With transition-state theory on rev-vdW-DF2//r2SCAN+rVV10 (no better than guessing on published processes), we obtain for the initial uptake of (cyclopentadienyl)trimethoxohafnium with no inhibitor on bare Cu(111) versus AlN(0001), with NH2 on three in four of the top Al atoms and NH3 on the rest (precursor at 10 Pa) (remark: this method missed its lab check on sticking probabilities; first steps on ideal surfaces, not a film's selectivity; the limits are for a further step that takes 1 s or no time; this approach missed its lab check on selectivity; uptake on AlN may be too low) a lower limit of log10 of the uptake rate on Cu(111) over that on AlN (350 °C) of 7.1.